Calculated properties

According to GGA-PBEsol, the point defect Co_Pd in Au3Pd in P6_3/mmc (1 out of 6) (remark: doubtful) has a substitution energy E_sub of 1.18 eV.
According to GGA-PBEsol, the (001) surface of TaAsTe in Immm (6.4 Å film) has a surface formation energy of 1.22 J/m^2.
According to r²SCAN+rVV10, Zn substituting for Pt (7-fold site) in Nb4Pt5Sn5 in P1 (1 in 10) (remark: doubtful: it includes the strain energy of another functional's geometry) has a substitution energy E_sub of 3.30 eV.
At the r²SCAN0 level, the neutral point defect V_Ca in HfCa6S8 in Fm-3m (periodic cell with 30 atoms) (remark: doubtful) shows a net spin magnetization integrated over the cell of 0.500 μ_B and a largest on-site spin moment of 0.129 μ_B.